Calculated properties

According to MACE-MPA-0 (machine-learned potential), SnFe₂SrBa₂O₉ [P-3m1, #164] has a volume of 13.3 Å³/atom.
At the PBE0-1/3 level, Zn2PBr [I-42d] shows a volume of 23.8 Å³/atom.
According to EAM (force field), MoPd5CuAg [Fmm2] has a volume of 15.1 Å³/atom.
According to PET-OMAD-S (machine-learned potential), Al₂GaSc₃P₆ [C222, #21] has a volume of 19.7 Å³/atom.